| Compound | Case | Functional | Remark | Oxygen-17 quadrupolar coupling C_Q [MHz] |
|---|---|---|---|---|
| low-density a-InGaZnO4 model with ρ = 5.24 g·cm⁻³ | O atom (bonded to 2 In, 1 Ga and 1 Zn; 3.39 Å from the defect) at interstitial H (charge -1; as a hydroxyl; nearest metals Zn at 2.7 Å, In at 2.7 Å, Ga at 3.0 Å, Ga at 3.1 Å and In at 3.2 Å) | HSE06 on r2SCAN geometries | such values missed their lab check; a learned potential made the glass; metals trap two of the electrons, and in HSE06 such forms are almost never as stable as charge +1; includes a lasting rearrangement of the glass | -2.15 |